DFT results

Calculations on Ca2Cu2ThS5 (C2/m) with r2SCAN meta-GGA yield a Cu quadrupolar coupling magnitude of 5.85 MHz, a highest zero-field quadrupole resonance frequency of the Cu nuclei of 2.92 MHz, a principal component of the electric field gradient at the thorium site of 10.4 ×10²¹ V/m², a Th-site field-gradient asymmetry parameter of 0.59, a Th quadrupolar coupling magnitude of 783 MHz and a highest zero-field quadrupole resonance frequency of the Th nuclei of 222 MHz.

Calculations on La3RuAl (P-1) with r2SCAN meta-GGA yield an Al quadrupolar coupling magnitude of 3.83 MHz and a highest zero-field quadrupole resonance frequency of the Al nuclei of 1.07 MHz.